Calculations on Ti segregant at the coincidence interface between Rh(111) and β-Si3N4(0001) (most stable solute position, Γ = 1/1.56 atoms/nm², 25:3 interface supercell, twisted by 30°, Si3N4 lattice strained 2% and 2%) with DFT-r2SCAN (remark: an idealized interface, with no sites tried inside the Si3N4) yield a Hirshfeld magnetic moment of the Ti solute of 0.00 μB.